DFT results

α-cristobalite SiO2(101) with 4.9 Si-CH3 per nm², surface C atom (bonded to 3 H, and to F of the adsorbate; 1.1 Å above the adsorbate-free surface's top heavy atom) beside reacted ClF3 (split into ClF (with no bond to the surface), CH3F (with CH3 from the slab, with no bond to the surface) and F (on Si)), coverage 0.61 per nm² by r2SCAN on r2SCAN+rVV10 geometries (remark: other products may be lower) → ground-state Bader charge of C 0.47 e, final-state partial charge on C from Bader analysis, including the charge of the core hole -0.47 e